{"compound": "reaction HCOOH* → HCO* + OH* on Ru(0001) precovered with 1.9 (Cp) per nm²", "system": "1.59 nm² cell", "method": "r2SCAN+rVV10//rev-vdW-DF2", "remark": "the same calculation in rev-vdW-DF2 missed its lab check on clean surfaces' barriers; a reactant or product has no intact minimum; the clean surface's cell may differ in width; the top lies below the separated reactants or products", "energy of the transition state less that on the clean surface, both relative to the gas [eV]": -0.18}
{"compound": "gas-phase dissociative ionization e⁻ + SnHMe3 → SnHMe2 + CH3⁺ + 2 e⁻", "method": "ωB97M-V//ωB97X-D3(BJ)", "remark": "not checked against measurements", "thermochemical threshold energy at 0 K [eV]": 12.70}
{"compound": "the first transition state in the aqueous cleavage of the Si-N bond of Si(OH)2-NH in the ring Si(OH)2NH(SiH2NH)2 (a cluster model of silicon nitride) by HF with H3O⁺", "system": "3 further explicit waters, etchant at 1 mol/L, its parts already together, associative path; at this point: Si-F forms", "method": "B3LYP-D4/C-PCM", "Si-N distance (bond to the leaving group) [Å]": 1.869, "magnitude of the imaginary frequency [cm-1]": 167, "Si-F distance (forming bond) [Å]": 2.406, "angle between the forming bond and the bond to the leaving group [degrees]": 174}
{"compound": "dehydrated amorphous SiO2 with 1.4 free OH groups per nm² and strained, exposed Si atoms", "system": "reaction O-H* + Hf(NMe2)4 → O-Hf(NMe2)3* + HNMe2 (Hf(NMe2)4 = tetrakis(dimethylamido)hafnium) at a full inhibitor layer of butanethiol (bound by BuSH → C4H9S* + H*; 0.7 per nm²), 1.45 nm² cell", "method": "r2SCAN+rVV10", "remark": "not checked against measurements; from a constrained structure, not a true saddle; one patch of a glass that a learned potential made; the slab has a lower form", "transition-state energy (relative to the separated reactants) [eV]": -1.03, "activation barrier (from the adsorbed state) [eV]": 1.12}
{"compound": "CH3C(CH)NH(ads) → CH3C(CH)N(ads) + H(ads) on NiAl(110) with mixed Al/Ni termination", "method": "rev-vdW-DF2", "N-H distance in the transition state (breaking bond) [Å]": 1.49, "magnitude of the transition state's imaginary frequency (rigid slab) [cm-1]": 1082, "net Bader charge on the adsorbate in the transition state [e]": -1.65, "zero-point correction to the forward barrier [eV]": -0.19}
{"compound": "cubic AlP", "system": "Cl atom occupying a P lattice site (Cl_P), charge +2, no free-carrier scattering, 1e20 defects/cm³", "method": "HSE06 (partly with r2SCAN force constants) + T-matrix and Boltzmann transport", "remark": "the same calculation in r2SCAN missed its lab check on dopants that give free carriers; the defect's scattering is probably a little low", "lattice thermal conductivity at 300 K (free paths limited by boundaries to 20 nm) [W/(m K)]": 11.5, "lattice thermal conductivity at 300 K (free paths limited by boundaries to 100 nm) [W/(m K)]": 23.3, "lattice thermal conductivity at 300 K (free paths limited by boundaries to 1000 nm) [W/(m K)]": 36.1}
{"compound": "non-crystalline In-Ga oxide of metal composition In:Ga = 3:1", "system": "In atom (bonded to 6 O; 3.13 Å from the defect) at interstitial H (charge -1; as H on metal; nearest metals In at 1.9 Å, In at 2.0 Å, Ga at 3.0 Å, In at 3.1 Å and In at 3.4 Å)", "method": "r2SCAN", "remark": "such values missed their lab check, which had only other elements; a learned potential made the glass; usually not the lowest form at this charge; includes a lasting rearrangement of the glass", "quadrupole coupling C_Q of ¹¹⁵In [MHz]": -123, "field-gradient asymmetry η": 0.44}
{"compound": "MoSi2", "space_group": "I4/mmm", "system": "free-standing 0.23 nm thick (110) film, 1 atomic layer, 300 K, current along [1-1-1]", "method": "PBEsol on rescaled r2SCAN geometries", "remark": "not checked against measurements", "ballistic conductance per width [G₀/nm]": 5.28, "ballistic conductance per cross-sectional area [×10¹⁵ S/m²]": 1.81, "ratio to the bulk's ballistic conductance per area": 11.6, "ratio to the bulk's conductivity (at the same constant relaxation time)": 15.2, "share of the ballistic conductance in the majority spin channel [%]": 44}
{"compound": "a free-standing (100) film of 6 cation layers cut from polar orthorhombic (Pca21) ZrO2", "system": "polar axis c, 1×2 cell, bare, doped with 2 N for O and 1 O vacancy per 51 Å² cell, dopants in the outermost cation layer", "method": "one-shot HSE06 on r2SCAN+rVV10 orbitals and geometries", "remark": "the same calculation in r2SCAN+rVV10 missed its lab check; the doped film is only metastable; the doped film is only metastable with the dopants in the middle", "segregation energy from the film's middle (negative if favorable) [eV per N]": -0.356}
{"compound": "CH2C(C)CH(a) → CHC(C)CH(a) + H(a) on the Mo(111) facet", "method": "optB88-vdW//rev-vdW-DF2", "remark": "the same calculation in rev-vdW-DF2 missed its lab check", "activation barrier from the adsorbed reactant [eV]": 0.88}
{"compound": "amorphous InGaZnO4 (a-InGaZnO4)", "system": "O atom (bonded to 3 In; 2.67 Å from the defect) at an O vacancy holding one H (charge +1; as H on metal; the missing O was bonded to 1 In, 1 Ga and 2 Zn; nearest metals Ga at 2.0 Å, Zn at 2.2 Å, Zn at 2.4 Å, In at 3.0 Å and Ga at 3.1 Å)", "method": "LAK on r2SCAN geometries", "remark": "such values missed their lab check; a learned potential made the glass", "quadrupole coupling C_Q of ¹⁷O [MHz]": 4.44}
{"compound": "bare alpha-Al2O3 (0001)", "system": "C atom (in C2F3O2; bonded to 2 O and C) of reacted CF3COOH (split into C2F3O2 (on Al) and H (on O)), coverage 0.73 per nm²", "method": "r2SCAN+rVV10", "remark": "other products may be lower", "shortest bond length C-O [Å]": 1.22, "longest bond length C-O [Å]": 1.28, "bond length C-C [Å]": 1.56, "height above the adsorbate-free surface's top heavy atom [Å]": 2.4}